Simulation summary

interstitial F in amorphous InGaZnO4 of low density (5.53 g/cm³), at a site where it rests at charge -1 as a fluoride ion, with F bonded to Ga at 2.04 Å, In at 2.31 Å, Fermi level at the conduction band minimum, against ½F2 by HSE06 (relaxed in HSE06) (remark: a learned potential made the glass; not checked against measurements; one site in one model) -> charged-state formation energy (q = -1) -3.06 eV
M-phase (P21/c) Hf0.5Zr0.5O2 (111) film with 5 layers of metal ions and vacuum on both sides, Hf and Zr on alternate atomic planes, top and bottom surfaces each with 1 × (2 Cl in place of one O) per 49 Å² cell by one-shot HSE06 on r²SCAN+rVV10 orbitals and geometries (remark: this method missed its lab check; the k-mesh can miss a band edge) -> ionisation energy from the bulk band edge (mean of both faces) 9.05 eV
the aqueous cleavage of the Si-Si bond of SiH3-SiH3 (a cluster model of silicon) by HF with acetic acid, 3 further explicit waters, etchant at 1 mol/L, its parts already together, direct path with no adduct by B3LYP-D4/C-PCM (remark: this method missed its lab check) -> free energy rise between the two structures that determine the ωB97M-V barrier (25 °C) 122.7 kJ mol⁻¹
amorphous Al2O3 with 7.2 OH per nm², reaction C4H11O3Si* + H* → C4H10 + H2O3Si* at a full inhibitor layer of butyltrihydroxysilane (bound by Si(nBu)(OH)3 + OH* → SiC4H11O3* + H2O; 3.6 per nm²), 1.11 nm² cell by transition-state theory on ωB97M-V//r²SCAN+rVV10 (remark: r2SCAN+rVV10 missed its lab check on layers' densities and losses; a higher saddle may lie on the way; one patch of a glass that a learned potential made; the slab has a lower form) -> activation energy of the forward reaction from the local Arrhenius slope at 250 °C 2.00 eV, log10 of the forward reaction rate constant in s⁻¹, T = 250 °C -6.5, common logarithm of the rate coefficient for the reverse process (per second) at 250 °C -12.3
diffusion of the interstitial C along the Σ5 (310)[001] symmetric tilt grain boundary in CsCl-type RuAl by GGA-PBEsol (remark: not checked against measurements) -> point-defect segregation energy from bulk RuAl (negative if exothermic) -0.86 eV
an adlayer of NH2 on Ir(211), 1.09 nm² cell by rev-vdW-DF2 (remark: at best metastable in rev-vdW-DF2) -> work function at a coverage of 14.6 per nm² 2.70 eV, Δq_Bader per adsorbate (mean, negative for electron gain) at 14.6 nm⁻² -0.31 e
the gas-phase oxidative addition Ir(EtCp) + H2 → IrH2(EtCp) by r²SCAN-D4//ωB97X-D3(BJ) (remark: the same calculation in ωB97M-V missed its lab check on transition metals' reaction enthalpies; strong spin-orbit coupling is left out) -> ΔH_rxn at 298 K -261.9 kJ mol⁻¹
gas-phase dissociation MoO2Cl(NMe2) → MoOCl(NMe2) + O by B2GP-PLYP-D3(BJ)//ωB97X-D3(BJ) (remark: not checked against measurements; a ground state's spin is unsure) -> dissociation energy at 0 K 6.89 eV
Y(EtCp)3 adsorbed on bare Cu(111), adsorbed without dissociation, 0.67/nm² by vdW-DF2 (remark: the same calculation in r2SCAN+rVV10 missed its lab check) -> adsorption energy (negative if bound) -0.85 eV
amorphous HfO2 film surface with an areal OH density of 6.7/nm², reaction C6H15OSi* + H* → C6H16OSi at a full inhibitor layer of butyl(dimethylamino)dimethylsilane (bound by SiMe2(nBu)(NMe2) + H* → SiC6H15* + C2H7N; 2.5 per nm²), surface cell area 1.19 nm² by r²SCAN+rVV10 (remark: crowded by its periodic images; one patch of a glass that a learned potential made) -> dTS(H–O) of the bond formed in the reaction 1.23 Å, dTS(O–H) of the bond cleaved in the reaction 1.18 Å, dTS(O–Hf) of the bond cleaved in the reaction 2.21 Å, lower bound on the imaginary frequency of the transition state 692 cm^-1, ΔE_ZPE‡ -0.11 eV
O at the Σ7 (21-30)[0001] symmetric tilt grain boundary in hcp Ru, most stable interstitial site, one solute atom per 0.61 nm² by r²SCAN (remark: this method missed its lab check) -> solute segregation energy, referenced to an interstitial site in bulk Ru (negative values favour segregation) -2.05 eV
the gas-phase reaction S(OEt)2 → S(OH)(OEt) + C2H4 by PBE0-D3(BJ)//ωB97M-V (remark: not checked against measurements) -> enthalpy of activation, ΔH‡, at T = 298 K for one step 227.2 kJ mol⁻¹
isolated neutral Li–Ga atom pair, lowest state identified, atoms colliding head-on, vs. initial relative kinetic energy by scalar-relativistic r²SCAN (remark: not checked against measurements) -> turning-point distance for a collision energy of 1000 eV 0.2687 Å, turning-point distance for a collision energy of 3000 eV 0.1596 Å
the reaction SiH2I* → SiH2* + I* on Si-terminated PtSi(011) (axes b < a < c) by rev-vdW-DF2 (remark: this method missed its lab check) -> activation energy from the adsorbed reactant 0.21 eV
B2 PdLu by PBEsol + Boltzmann transport (remark: the same calculation in r2SCAN missed its lab check; the phonons aren't converged) -> electron mean free path λ at 295 K, from the ρλ product and the phonon-limited resistivity 10.5 nm, current-weighted electron mean free path at 295 K 10.9 nm
tetragonal barium titanate in P4mm, no. 99, Rh substituting for Ti by r²SCAN with HSE06 band edges (remark: the perfect host is probably unstable at 0 K; less sure for a partly filled d or f shell; a charge may not be stable; the host's gap is unsure) -> (0/+) defect level above the top of the valence band 1.19 eV, (0/+) defect level below the bottom of the conduction band 2.11 eV, (−/0) defect level above the top of the valence band 1.33 eV, (−/0) defect level below the bottom of the conduction band 1.97 eV
reaction PCl2(NCO)(g) → PCl2(g) + NCO(g) by ωB97M-V//ωB97X-D3(BJ) (remark: not checked against measurements) -> dissociation energy at 0 K 3.59 eV
an adlayer of C2H4 on Si-terminated IrSi(011) (axes b < a < c), 1.57 nm² cell by optB88-vdW//rev-vdW-DF2 (remark: not checked against measurements; a forced packing, past saturation) -> mean adsorption energy (per adsorbate, negative for favorable adsorption) at a surface density of 6.4 nm⁻² -0.76 eV, mean adsorption energy (per adsorbate, negative for favorable adsorption) at a surface density of 7.6 nm⁻² -0.11 eV
the gas-phase ion-pair formation e⁻ + AsH(CF3) → AsH⁺ + CF3⁻ + e⁻ by B2GP-PLYP-D3(BJ)//ωB97X-D3(BJ) (remark: not checked against measurements) -> Eth (thermochemical, 0 K) 10.27 eV
aqueous conversion of [Zr(O2)2(H2O)4] (distorted dodecahedral, singlet, ligand bound by 4 O) to [Zr(HO2)(O2)(OH)(H2O)2] (pentagonal bipyramidal, singlet, ligand bound by 3 O and 1 OH, protonated at coordinated O), balanced by liquid water; ligand, in any protonation state: peroxide by ωB97M-V/SMD//B3LYP-D4 with no outer waters (remark: not checked against measurements) -> change in standard Gibbs free energy at 25 °C 4.7 kJ mol⁻¹
amorphous SiO2 film surface with an areal OH density of 4.1/nm², reaction O-H* + HfCl4 → O-HfCl3* + HCl at a full inhibitor layer of tris(dimethylamino)(methyl)silane (bound by SiMe(NMe2)3 + H* → SiC5H15N2* + C2H7N; 1.4 per nm²), 10 Pa gas pressure, 1.45 nm² cell by transition-state theory on rev-vdW-DF2//r²SCAN+rVV10 (remark: not checked against measurements; one patch of a glass that a learned potential made; the slab has a lower form; with estimated vibrations) -> base-10 logarithm of the per-site net rate in s⁻¹ at 150 °C, assuming no competing reactions -1.9, base-10 logarithm of the per-site net rate in s⁻¹ at 250 °C, assuming no competing reactions -1.5, base-10 logarithm of the per-site net rate in s⁻¹ at 350 °C, assuming no competing reactions -1.3
polar orthorhombic (Pca21) HfO2 with Ce on 6.25% of the cation sites, (001) film at -1% biaxial strain, one quasi-random Hf30Ce2O64 cell, lowest unconstrained path found for polarization reversal in 32 formula units by LDA (remark: not checked against measurements) -> energy barrier for polarization reversal 39.5 meV per formula unit
CCO on the (111) surface of platinum by rev-vdW-DF2 -> shortest C-Pt distance (adsorbate C, surface Pt) 2.03 Å, carbon–carbon bond length in the adsorbate 1.35 Å, C–O bond length in the adsorbate 1.16 Å
an isolated pair of neutral C and Cu atoms, lowest electronic state found, head-on collision, by centre-of-mass energy by scalar-relativistic PBE0 (remark: not checked against measurements) -> turning-point distance for a collision energy of 1000 eV 0.3472 Å, turning-point distance for a collision energy of 3000 eV 0.2144 Å